First-principles data

crystal	symmetry	system	theory	remark	result
In4N2AsSb	P-4m2	uniaxially strained by +1% along [100]	HSE06	-	calculated band gap 0.0 eV
Sr3Pb5O8	I4mm	on the lattice of Ba3Pb5O8	PBEsol	-	median of the optical transition energies 4.708 eV
LaFeSi	P4/nmm	biaxially strained by +1.5% in the (100) plane	SevenNet-0 (machine-learned potential)	-	atomic volume 20 A^3/atom
Zr3Pd2NiAl3	P-62m	uniaxially strained by +0.5% along [11-20]	r2SCAN	-	avg. transverse strain εT -0.172 %
Ga2GeN	P6_3/mmc	-	MACE-MPA-0 (machine-learned potential)	-	elastic stiffness constant C44 5.99 GPa; Poisson's ratio νH in the Hill approximation 0.413; longitudinal sound speed in the polycrystalline material 3.610 km/s; transverse sound velocity vt of the polycrystalline aggregate 1.391 km/s; θD from elastic constants 191.2 K
MgCd3O4	Pmmm	+3% biaxial strain in the (001) plane, other dimensions held	HSE12s	-	calculated band gap 1.5 eV
Ca3NiMnO6	R-3c	-	PBEsol	not the ground state; doubtful: two programs disagree under PBEsol	lowest photon energy hν with α ≥ 10 μm⁻¹ 2.814 eV; optical reflectance for 589 nm light 19.19 %; refractive index at a wavelength of 589 nm 2.552
C5H5NO	P4_12_12	at 6 GPa	DSH	-	calculated smallest valence-to-conduction band gap at the same k-point 5.680 eV
CClN	I4mm	-	DD-PBE0	-	calculated smallest valence-to-conduction band gap at the same k-point 10.06 eV
MgMnRh2	Fm-3m	-	r2SCAN+SOC	not the ground state	mean density of states in a window of roughly ±0.2 eV centred on EF 0.855 states/eV per atom; maximum local spin moment 3.870 μB; largest orbital moment magnitude on any atom 0.021 μB
C8H7NSe2	P2_1	-	LDA	-	calculated smallest valence-to-conduction band gap at the same k-point 0.935 eV
C8H8O2Te2	P-1	at 3 GPa	HSE06+D3(BJ)	-	atomic volume 10 A^3/atom
BaTiP2	P4/nmm	-	PBEsol	-	mean density of states in a window of roughly ±0.2 eV centred on EF 0.116 states/eV per atom
Fr9Bi2Sb	Immm	-	HISS	-	calculated smallest valence-to-conduction band gap at the same k-point 0.592 eV
PtTiNb2S8	P3m1	at 3 GPa	SG4	-	mean density of states in a window of roughly ±0.4 eV centred on EF 0.381 states/eV per atom
Pd3AuZn	C2/c	-	PBEsol	-	ΔHf -0.3 eV atom⁻¹